monoclinic hafnium dioxide, In_{Hf}–H_{i} center, net spin 0 μB at charge 0 and 1 μB at charge -1 | r2SCAN meta-GGA (remark: one charge is never the lowest (negative U); one charge would lose its carrier to a band; this method missed its lab check) | E(1-/0) - E_VBM: 4.74 eV | E_CBM - E(1-/0): -0.16 eV